AlAsO₄ (aluminium arsenate) in #152, +1% biaxial strain in the (0001) plane by PBE → strain perpendicular to the (0001) plane -0.449 %
ScGe2SbTe5 in P3m1, -2.4% biaxial strain in the (0001) plane by rev-vdW-DF2 → strain perpendicular to the (0001) plane 1.930 %
In2CTe in R3m, -1% biaxial strain in the (0001) plane by PBE → strain perpendicular to the (0001) plane 0.497 %
Hg₃Li in #194, +3.6% biaxial strain in the (0001) plane by PBEsol → strain perpendicular to the (0001) plane -3.931 %